DFT results

formula	functional	remark	lg(k_fwd/s⁻¹) at 200 °C	lg(k_fwd/s⁻¹) at 300 °C	lg(k_fwd/s⁻¹) at 400 °C	log10 of the reverse rate coefficient in s⁻¹ per surface site at 300 °C, for unit coverages of the reacting species
decomposition of surface-bound MoO(OH) to surface-bound MoO2 and hydrogen adatom on Mo(110)	harmonic transition-state theory on r²SCAN+rVV10//rev-vdW-DF2	the same calculation in rev-vdW-DF2 missed its lab check on barriers	7.1	8.1	8.9	-1.7
CCCC* dissociation to 2 C2* on Ru(0001)	harmonic transition-state theory on rev-vdW-DF2	this method missed its lab check on barriers; the barrier may be too low, as DFT didn't follow the whole path	-0.2	2.0	3.6	0.4